Simulation summary

Compound; Space group; System; Method; Result
MoCr2Ge; Ama2; at 3 GPa; revTPSS; calculated Eg 0.00 eV
monoclinic AgCd₂AlSe₄; Cm, #8; -; HSE06; mean atomic volume 27.0 Å³/atom
trigonal Zr₃NbAl₂N₂; P3m1, #156; -; PBEsol; "reflectance at 589 nm 50.31 %; n(589 nm) 3.597; extinction coefficient at 589 nm 2.797; n(193 nm) 1.856; extinction coefficient at 193 nm 2.321"
cubic Nb₂MoAl; Fm-3m, #225; -; PBEsol; "mass density 7.805 g/cm³; average nearest-neighbor distance ⟨dNN⟩ 2.773 angstrom; a-axis length 6.405 angstrom; mean bond length between the Al site and its 8 nearest neighbours 2.773 angstrom"